DFT results

With r2SCAN+rVV10, we obtain for a vacuum-separated HfO2 (111) slab containing 5 cation planes and constructed from the non-centrosymmetric orthorhombic structure (space group Pca2_1) (polar axis ∥ c, double-sided NH3 adsorption at 3 per 45 Å² per face) (remark: not checked against measurements) an avg. O bond length (O CN = 4, negative polar face) of 2.18 Å and a mean Bader charge on O atoms coordinated to 4 cations on the negatively poled surface of -1.34 e.
With r2SCAN+rVV10, we obtain for a free-standing (100) film of 6 cation layers cut from polar orthorhombic (Pca21) ZrO2 (polar axis c, with 2 HCl taken up on each face per 26 Å² cell) (remark: not checked against measurements) an average metal–oxygen bond distance for surface O bonded to 4 cations of 2.21 Å, a ⟨q_Bader⟩ of surface O_4c of -1.35 e, a ⟨M–OH⟩ bond length for surface OH shared by 2 metal centers of 2.07 Å and an average Bader charge per surface OH group with 2 cation neighbors of -0.65 e.